Formula	Symmetry	Theory	Result
Nb2Mo2O11	P21/c	r2SCAN	density 4.34 g cm⁻³; signed distance to the hull of all other phases (positive above) 11 meV per atom; atomisation energy per atom 6.14 eV per atom
triclinic GdPd₁₅PSe₃₁	#1	r²SCAN+rVV10	density 6.60 g cm⁻³; signed distance to the hull of all other phases (positive above) 56 meV per atom; atomisation energy per atom 3.67 eV per atom
cubic ThPt₅	#216	r2SCAN	density 18.55 g cm⁻³; atomisation energy per atom 6.56 eV per atom; density of states at the Fermi energy 0.553 per eV per atom
Cu(N2)(PF6)	P213	r²SCAN+rVV10	density 2.53 g cm⁻³; signed distance to the hull of all other phases (positive above) 26 meV per atom; atomisation energy per atom 4.22 eV per atom